Simulation summary

the (10-10) Pt2SrGe surface [P63/mmc] (3.8 Å film) was studied in WC (remark: doubtful: it includes the strain energy of another functional's geometry), where its surface energy equals 1.72 J/m².

Within vdW-DF-C09, the (11-20) Co3RhIr2 surface [P3m1] (7.9 Å film) (remark: doubtful: it includes the strain energy of another functional's geometry) is found to have a surface energy of 3.26 J/m².

Within rigid-ion Morse (force field), the (010) Ca4SrO5 surface [C2/m] (3.4 Å film) is found to have a surface energy of 1.28 J/m².

The (11-20) surface of BaPdO3 [P63mc] (5.7 Å film) was studied in HSE, where its surface energy equals 0.70 J/m².